Computed values

## Hf3Nb2C3N2 in I4/mmm
HSE06 results
density of states within about 0.2 eV of the Fermi energy: 0.273 states/eV per atom

## V2AuAl in I4/mmm
LDA results
density of states within about 0.2 eV of the Fermi energy: 0.748 states/eV per atom

## ordered Hf0.5Zr1.5MoSi2 in Amm2, -2% biaxial strain parallel to (001)
rMS-RPBEl results
remark: doubtful: the average over energy may be far from the value at the Fermi level itself, and can even change the other way
density of states within about 0.2 eV of the Fermi energy: 0.326 states/eV per atom

## PdCu2Al3 in P4/mmm, +1.6% biaxial strain parallel to (001)
LDA results
density of states within about 0.2 eV of the Fermi energy: 0.260 states/eV per atom

## WNi8 in I4/mmm, +2.4% uniaxial strain along [100], other dimensions held
optB88-vdW results
density of states within about 0.2 eV of the Fermi energy: 1.217 states/eV per atom

## gamma′-Pt3Al, +1% biaxial strain parallel to (111)
HSE06 results
density of states within about 0.2 eV of the Fermi energy: 0.506 states/eV per atom
average Fermi velocity: 5.328 10⁵ m/s

## Y3GaO in Pm-3m
PBEsol results
density of states within about 0.2 eV of the Fermi energy: 0.519 states/eV per atom
shear modulus (VRH average): 54.54 GPa
Young's modulus (Voigt–Reuss–Hill average): 136.9 GPa
elastic modulus C11: 178.7 GPa
elastic modulus C12: 50.55 GPa
elastic modulus C44: 48.97 GPa

## L12 Ni3Fe in Pm-3m, +4.5% biaxial strain in the (111) plane
PBEsol+SOC results
density of states within about 0.2 eV of the Fermi energy: 0.784 states/eV per atom
maximum local spin moment: 2.931 μB
highest atom-resolved orbital moment mL in absolute value: 0.059 μB
measured: unstrained Ni3Fe (Cu3Au type (L1_2), Pm-3m): ordered moment = 2.97 μB (for Fe, 298 K, neutron diffraction and magnetization)

## Ba2IrAu in R3m, +1.2% biaxial strain parallel to (0001)
r2SCAN results
remark: doubtful: the average over energy may be far from the value at the Fermi level itself, and can even change the other way
density of states within about 0.2 eV of the Fermi energy: 0.658 states/eV per atom

## BaZn3Si in P4/nmm
HSE06 results
density of states within about 0.2 eV of the Fermi energy: 0.371 states/eV per atom

## Pt2Ni3B2 in C2/m, P = 1.5 GPa
PBEsol results
density of states within about 0.2 eV of the Fermi energy: 0.489 states/eV per atom

## BaSrScTiO6 in F-43m
PBEsol+SOC results
density of states within about 0.2 eV of the Fermi energy: 0.612 states/eV per atom

## TaTi3C2Si2 in Pmm2
MS0 results
density of states within about 0.2 eV of the Fermi energy: 0.485 states/eV per atom

## ZrTa2Ti3Sn3 in Amm2, on the lattice of Hf2ZrTi3Sn3
PBEsol results
density of states within about 0.2 eV of the Fermi energy: 0.788 states/eV per atom
shear modulus (VRH average): 29.21 GPa
Young's modulus (Voigt–Reuss–Hill average): 80.66 GPa
Hill-averaged Poisson ratio: 0.381
vL (polycrystal): 4.160 km/s
polycrystalline shear wave velocity: 1.825 km/s

## TiPt2Al in P4/mmm, lattice parameters set to TiCu2Al values
PBEsol results
density of states within about 0.2 eV of the Fermi energy: 0.741 states/eV per atom
average Fermi velocity: 3.888 10⁵ m/s

## Ni3Ag3Ga2 in Pmmm, lattice parameters set to Ni3Cu3Ga2 values
r2SCAN+rVV10 results
density of states within about 0.2 eV of the Fermi energy: 0.349 states/eV per atom

## Au2In2Sb in P-3m1
PBEsol results
remark: doubtful
density of states within about 0.2 eV of the Fermi energy: 0.387 states/eV per atom

## Mo3Co2NiSi3 in P3m1
LDA results
density of states within about 0.2 eV of the Fermi energy: 0.605 states/eV per atom

## Ti2Tl3 in Fdd2, sheared by +2.4% between the [001] and [010] axes
PBEsol results
density of states within about 0.2 eV of the Fermi energy: 0.718 states/eV per atom
strain energy: 1.363 meV/atom
shearing stress: 0.871 GPa

## CrMnPt6 in P4/mmm, +2% biaxial strain parallel to (110), zero out-of-plane strain
r2SCAN results
density of states within about 0.2 eV of the Fermi energy: 1.152 states/eV per atom
spin polarization near the Fermi level: 39.81 %
maximum local spin moment: 4.131 μB
average in-plane normal stress (+ tensile, − compressive): 9.345 GPa

## TiTaS2Se2 in C2/m
r2SCAN+D3(BJ) results
density of states within about 0.2 eV of the Fermi energy: 0.411 states/eV per atom

## Nb4W2CoNi in R-3m
PBEsol results
density of states within about 0.2 eV of the Fermi energy: 0.880 states/eV per atom
spin polarization near the Fermi level: 17.68 %
maximum local spin moment: 1.006 μB

## Cd2SnS2Te in P-3m1
LDA results
density of states within about 0.2 eV of the Fermi energy: 0.162 states/eV per atom

## ordered In0.5Al0.5P0.5Sb0.5 in P2_1/m
LDA results
density of states within about 0.2 eV of the Fermi energy: 0.302 states/eV per atom

## In3As2Sb in P-3m1
OFR2 results
density of states within about 0.2 eV of the Fermi energy: 0.468 states/eV per atom

## ordered InP0.25Sb0.75 in R3m, uniaxial [0001] strain of -2.25%, laterally clamped
r2SCAN results
density of states within about 0.2 eV of the Fermi energy: 0.039 states/eV per atom
strain energy: 4.921 meV/atom
uniaxial stress (tension positive): -2.144 GPa

## PdCo2Sn4 in R-3m
r2SCAN results
density of states within about 0.2 eV of the Fermi energy: 0.568 states/eV per atom

## MnIrCoSn in F-43m, uniaxial [110] strain of +2%, laterally clamped
r2SCAN results
density of states within about 0.2 eV of the Fermi energy: 0.287 states/eV per atom
average Fermi velocity: 6.323 10⁵ m/s
spin polarization near the Fermi level: 53.17 %
maximum local spin moment: 3.679 μB

## Co4CuIn3 in P4/mmm
PBEsol+SOC results
density of states within about 0.2 eV of the Fermi energy: 1.069 states/eV per atom
maximum local spin moment: 1.155 μB
highest atom-resolved orbital moment mL in absolute value: 0.111 μB

## YSc2InN in P4/mmm, +3% biaxial strain parallel to (100), zero out-of-plane strain
OFR2 results
density of states within about 0.2 eV of the Fermi energy: 0.528 states/eV per atom
strain energy: 24.43 meV/atom
average in-plane normal stress (+ tensile, − compressive): 6.643 GPa

## ordered CaAuAs0.5Sb0.5 in P3m1
r2SCAN results
density of states within about 0.2 eV of the Fermi energy: 0.069 states/eV per atom

## La3HgO in Pm-3m
PBEsol results
density of states within about 0.2 eV of the Fermi energy: 0.697 states/eV per atom